Calculated properties

Calculations on a Ga atom (bonded to 5 O; to 4 O without the defect; 2.48 Å from the defect) at interstitial H (charge -1; as a hydroxyl; nearest metals Zn at 2.3 Å, Ga at 2.5 Å, Zn at 2.8 Å, Ga at 2.9 Å and Ga at 3.2 Å) in InGaZnO₄ with an amorphous structure with r²SCAN (remark: such values missed their lab check; a learned potential made the glass; it may ionize in a larger cell; metals trap two of the electrons, and in HSE06 such forms are almost never as stable as charge +1; includes a lasting rearrangement of the glass) yield a quadrupole interaction constant C_Q of the ⁷¹Ga nucleus of 29.8 MHz and a quadrupolar asymmetry parameter η_Q of 0.42.